vdW-DF3-opt2 predicts that HfTa2Zr3GaBi2 in Amm2, orthorhombic (remark: doubtful: it includes the strain energy of another functional's geometry) has a mixing enthalpy with respect to P-62m Hf3Zr3GaBi2 and P-62m Ta3Zr3GaBi2 of -2.800 meV per atom.